Computed values

crystal; functional; energy of the Frenkel pair [eV]
aluminum ejected from its lattice site in GaAs under an applied strain of +2.2%; PBEsol; 3.99